Simulation summary

Formula  Symmetry  System  Theory  Remark  Result
Y2AlInO6  P21/c  -  DFT-PBEsol  -  volume per atom 11.5 Å³/atom
tetragonal AgB  I4/mmm  -  DFT-r2SCAN  -  volume per atom 14.3 Å³/atom
orthorhombic Mo3TiCN  Imm2  -  DFT-PBEsol  -  formation enthalpy -0.52 eV atom⁻¹
NaK3TiS4  P-43m  -  TASK  doubtful  harmonic mean of the directional hole effective masses 6.429 m_0
fct PtFe  -  under 6 GPa  DFT (LDA)  -  computed band gap E_g 0.00 eV
tetragonal TlPt2Hf2Sb  I-42d  -  DFT-PBEsol  -  formation enthalpy -0.79 eV atom⁻¹
hexagonal Ti3C2As  P63/mmc  -  DFT-HSE06  -  mean density of states in a window of roughly ±0.4 eV centred on E_F 0.355 states/eV per atom
LaCu2Ga3  P6/mmm  -0.8% biaxial strain in the (10-10) plane  r2SCAN+SOC  -  mean density of states in a window of roughly ±0.2 eV centred on E_F 0.285 states/eV per atom; total energy per atom referenced to zero strain 1.247 meV/atom; ⟨σ_∥⟩ (tension positive) -1.410 GPa